First-principles data

Q: What does harmonic transition-state theory on RPBE//rev-vdW-DF2 give for the reaction Ru(CH2CHCHCH2)(PhEt)* → Ru(CH2CHCHCH)(PhEt)* + H* on Ru(0001) precovered with 7.5 H per nm² (1.59 nm² cell, PhEt: ethylbenzene) (remark: the barrier may be far too high, as the path may not begin at the reactant's lowest pose; may be too fast, as any rise to the separated fragments isn't counted)?
A: The base-10 logarithm of the reaction probability per incident gas molecule at 300 °C, if not blocked by the layer is -9.0.

Task: estimate the hybrid DFT (HSE06) result for an Al vacancy near the interface of pseudomorphic Al0.25Ga0.75N on GaN(0001) (1.0 Å into the Al0.25Ga0.75N from interface 2, the N face, (000-1), of GaN against Al0.25Ga0.75N, at a site bonded to 4 N) (remark: one site in one model; this method missed its lab check).
Answer: U_eff (q = -1) 0.39 eV and U_eff (q = -2) 0.41 eV

Q: What does rev-vdW-DF2 give for AlH3(N(CH3)3) adsorbed on Al-terminated γ-TiAl(110) precovered with 17.5 Al per nm² (periodic surface cell of 1.37 square nanometres)?
A: The q_ads (Bader) is -0.95 e, the adsorbate-induced work function change is -1.33 eV and the ω_max of the adsorbate (harmonic) is 3047 cm^-1.

Task: estimate the LAK on r2SCAN geometries result for an O atom (bonded to 3 Ga; 3.08 Å from the defect) at interstitial H (charge -1; as H on metal; nearest metals In at 1.8 Å, In at 2.1 Å, In at 3.1 Å, Ga at 3.3 Å and Ga at 3.3 Å) in amorphous InGaO_x (In/Ga = 1/1) (remark: such values missed their lab check; a learned potential made the glass; usually not the lowest form at this charge; includes a lasting rearrangement of the glass).
Answer: ¹⁷O quadrupolar coupling constant C_Q 4.99 MHz

Task: estimate the ωB97X-D3(BJ) result for gaseous Co(N(CH3)2)(tmeda)Cl (tmeda: tetramethylethylenediamine).
Answer: μ 7.12 D

Q: What does r2SCAN+rVV10 give for manganese adatom on a free-standing trigonal-prismatic (2H) WS₂ monolayer?
A: The stable charge state at midgap Fermi level is 1 e.

Q: What does r2SCAN + one-dimensional multiphonon theory with HSE06 coupling give for Y on Hf's site next to a vacancy of O in monoclinic HfO2 (space group P21/c) (on the O site with 3 Hf neighbours at a mean 2.08 Å, net spin 0 μB at charge -1 and 1 μB at charge -2) (remark: the pair isn't bound at some charges; one charge would lose its carrier to a band; such values missed their lab check badly, and real capture can be far faster)?
A: The direct non-radiative multiphonon capture cross-section for electrons at room temperature, defect initially in charge state -1 is 6.4e-21 cm².

Q: What does r2SCAN-D4/SMD//B3LYP-D4 give for the aqueous oxidation of the Si-Si bond of SiF3-SiH2CH3 (a cluster model of carbon-doped silicon) by H2O2 (3 extra explicit H2O, [etchant] = 1 M, multistep oxidation pathway) (remark: this method missed its lab check)?
A: The G_rel of the reactant complex (RC) at 25 °C, with the infinitely separated reactants set to zero is 25.5 kJ mol⁻¹, the G(adduct intermediate) − G(separated reactants) at 25 °C is 24.5 kJ mol⁻¹, the Gibbs free energy change from the separate reactants to transition state 2 (Si–O bond formation, Si–Si and O–O bond rupture, H transfer) at 25 °C is 22.6 kJ mol⁻¹ and the Gibbs energy ΔG of the post-reactive complex relative to the reactants at infinite separation (25 °C) is -534.1 kJ mol⁻¹.

Task: estimate the r2SCAN+rVV10//rev-vdW-DF2 result for the reaction MoH2(EtCp)2* → MoH2(cyclo[C(CHCH3)CHCHCHCH])(EtCp)* + H* on Mo(110) (remark: the same calculation in rev-vdW-DF2 missed its lab check; an adsorbate's ring lies on the surface, and has nearly left its metal; it probably has a faster way to split).
Answer: E_TS − E_IS, with the adsorbed reactant as initial state 0.30 eV

Q: What does RPBE//rev-vdW-DF2 give for the reaction PH* → H* + P* on Al/Cu-terminated η2-CuAl(001) (axes b < c < a) (remark: not checked against measurements)?
A: The surface reaction energy ΔE, each adsorbate in its own cell is -0.44 eV.

Task: estimate the ωB97M-V//ωB97X-D3(BJ) result for the gas-phase abstraction Mo((CH3)3CN)2(N(CH3)2)2 + H → Mo((CH3)3CN)2(CH3NCH2)(N(CH3)2) + H2 (remark: this method missed its lab check on activation energies).
Answer: ΔH‡ (298 K, doublet path, vs. separated reactants) 10.3 kJ mol⁻¹

Task: estimate the r2SCAN with semicore states result for an O atom (bonded to 1 In, 1 Ga and 1 Zn at 1.81 to 2.11 Å) in a-InGaZnO (In:Ga:Zn = 3:1:1) (quenched sample no. 6, free of defects) (remark: such values missed their lab check; a learned potential made the glass).
Answer: ¹⁷O quadrupolar coupling constant C_Q 5.74 MHz

Task: estimate the RPBE result for a lone Y ad-atom on Al(100) (remark: the same calculation in r2SCAN+rVV10 missed its lab check on metal adatoms).
Answer: E_b of the adatom relative to the free atom (negative = bound) -3.594 eV

Task: estimate the r2SCAN+rVV10 result for one H2O molecule in amorphous As2Se3 (at one cell's lowest site, centred 2.77 Å from the nearest atom of the undisturbed glass, closest contact H to Se 2.38 Å) (remark: not checked against measurements; a learned potential made the glass).
Answer: solution energy (relative to the free gas, negative if bound) -0.60 eV and zero-point correction to the dissolution energy 0.06 eV

Q: What does transition-state theory on r2SCAN+rVV10 give for the reaction ZrCl4 → ZrCl3* + Cl* (dissociative adsorption) on bare Ge(100), with buckled dimers (p(2×2)) (1.28 nm² cell) (remark: this method missed its lab check on barriers)?
A: The common logarithm of the rate constant in s⁻¹ for the adsorbed reactant to cross the barrier at 100 °C is 10.3, the common logarithm of the rate constant in s⁻¹ for the adsorbed reactant to cross the barrier at 200 °C is 10.8, the common logarithm of the rate constant in s⁻¹ for the adsorbed reactant to cross the barrier at 300 °C is 11.1 and the common logarithm of the rate constant in s⁻¹ for the adsorbed reactant to cross the barrier at 400 °C is 11.4.

Q: What does HSE06 ΔSCF on r2SCAN geometries give for a gallium–antimony divacancy (VGa–VSb) in gallium antimonide-I (charge -2, atom: Ga with 3 Sb at 2.61 to 2.62 Å, 3.2 Å from the defect) (remark: such values missed their lab check, which had only other elements; one k-point can split like atoms by about 0.3 eV)?
A: The Ga 2p BE shift vs. pristine crystal is 0.27 eV.

Q: What does HSE06 (partly with r2SCAN force constants) + T-matrix and Boltzmann transport give for Y on the Zn site (YZn) in indium gallium zinc oxide (ZnInGaO₄) (space group R3m) (ordered host, 1×10²⁰ defects per cm³ in charge state +1, excluding free-carrier scattering) (remark: the same calculation in r2SCAN missed its lab check on dopants that give free carriers; the defect's scattering is probably a little low; the real, disordered material conducts heat much less well)?
A: The defect contribution to the mean phonon scattering rate at 0.5 THz is 0.042 ns⁻¹, the defect contribution to the mean phonon scattering rate at 1 THz is 0.69 ns⁻¹ and the defect contribution to the mean phonon scattering rate at 1.5 THz is 6.5 ns⁻¹.

Q: What does r2SCAN+rVV10 give for zinc blende GaN with Ca on 4.17% of the cation sites and Ge on 4.17% of the cation sites (stress-free, one quasi-random Ga44Ca2Ge2N48 cell) (remark: not checked against measurements)?
A: The unit-cell parameter a is 4.517 Å.

Task: estimate the r2SCAN+rVV10 result for Pca2₁ HfO₂ with 6.25% Gd on cation sites, compensated by vacancies on 1.56% of O sites (Hf₃₀Gd₂O₆₃ SQS supercell, one configuration, matched to the polar phase's (111) plane at -3% biaxial strain, own lowest-energy orientation) (remark: not checked against measurements).
Answer: energy referenced to the polar Pca21 film -3.5 meV per formula unit

Q: What does r2SCAN on r2SCAN+rVV10 geometries give for a surface Ta atom (bonded to H and 10 Ta; level with the adsorbate-free surface's top heavy atom; one of 2 alike) beside reacted C2H4 (split into C2H2 (on Ta) and 2 × H (on Ta)) on adsorbate-free Ta (110) facet (coverage = 0.81/nm2) (remark: other products may be lower)?
A: The Bader effective charge of tantalum in the ground state is 0.10 e and the q_Bader(Ta) with the core hole (hole charge included) is -0.61 e.

Task: estimate the r2SCAN with semicore states result for a Zn atom (bonded to 4 O at 1.96 to 2.09 Å) in amorphous GaZnO_x (Ga/Zn = 1/1) (quenched sample no. 4, free of defects) (remark: such values missed their lab check; a learned potential made the glass).
Answer: ⁶⁷Zn quadrupolar coupling constant C_Q 13.3 MHz

Q: What does r2SCAN+rVV10 give for a loss peak (mostly the Si-H stretch of SiH bonded to three Si) in the infrared difference spectrum (after less before, reacting groups only, field normal to the surface, 20 cm-1 line width) of the step Si-H* + Hf(NEtMe)4 → Si-Hf(NEtMe)3* + HNEtMe on Si(100)-(2×1):H with one H bonded to each Si of every dimer (slab model with a cell area of 1.2 nm²) (remark: the product may have lower forms)?
A: The harmonic vibrational wavenumber ν̃ is 2157 cm^-1.

Q: What does r2SCAN+rVV10 give for the reaction Ga(CH3)3(g) → Ga(CH3)2* + CH3* (dissociative adsorption; Ga(CH3)2 goes to the As atom and CH3 to the Ga atom) at two bonded surface atoms (bare Ga and bare As) on clean In0.5Ga0.5As(110) (1.46 nm² cell) (remark: one random arrangement of the alloy)?
A: The ZPE contribution to the adsorption energy of the precursor state before reaction is 0.05 eV and the ZPE(product) − ZPE(separated reactants) is 0.05 eV.

Q: What does HISS give for interstitial oxygen near the Si(001)/SiO₂ interface (model 2) (8.2 Å into the Si from interface 2, bonded to 2 Si at charge 0, Fermi level at the VBM of Si, against O2 molecules) (remark: one site in one model; not checked against measurements)?
A: The defect formation energy E_f for q = 0 is -2.97 eV.